Compound	Space group	Method	Relative coherence contribution to the lattice thermal conductivity at 300 K (BTE, HSE06) [%]	κL anisotropy (max/min) at 300 K from the HSE06 phonon BTE	Lattice thermal conductivity along the least conductive direction at 300 K (BTE, HSE06) [W m-1 K-1]	HSE06-BTE average phonon linewidth normalized by frequency at 300 K [%]	κl,avg (HSE06, T = 300 K) [W m-1 K-1]
monoclinic strontium bismuth oxide (Sr2Bi2O5)	P2_1/m, #11	Boltzmann equation in the hybrid HSE06	9.86	2.20	1.36	3.26	2.45
monoclinic cesium tantalum oxide (CsTaO3)	C2/m, #12	Boltzmann equation in the hybrid HSE06	23.66	1.99	0.77	3.07	1.19